DFT results

When gallium at the zinc position in Y2Co2Zn (space group P4/mbm, tetragonal) (1 in 6) is calculated with PET-OMat-S (machine-learned potential), the substitution energy is -0.53 eV. We ran r2SCAN+rVV10 on Ga substituting for Co (site 1 of 3) in Ru2RhCo3Al6 (space group P1) (1 in 9) (remark: doubtful: it includes the strain energy of another functional's geometry) and found that its substitution energy is 0.89 eV. When tin at the gallium position (site 2 of 3) in ordered Ga0.75Al0.25As0.5Sb0.5 (space group P1, triclinic) (1 in 12) is calculated with MACE-MPA-0 (machine-learned potential), the substitution energy is 0.63 eV. When B substituting for Sn (site 2 of 3) in Sn3Ge4Si3 (space group Imm2) (1 in 9) is calculated with PBEsol, the substitution energy is 0.56 eV.